[EAM (force field)] Ti5MoCo4 in #123, (001)-plane biaxial strain: +1.5%: volume = 14.9 Å³/atom
[LDA] Kr in #194: volume = 37.8 Å³/atom